{"formula": "S impurity at the Σ7 (321)[-111] symmetric tilt grain boundary of face-centered cubic Rh", "case": "substituting on the most open Rh site, one solute atom per 0.81 nm²", "xc": "r2SCAN meta-GGA", "remark": "this method missed its lab check", "dopant or impurity segregation energy, bulk Rh substitutional site as zero (negative if trapped) [eV]": -1.45}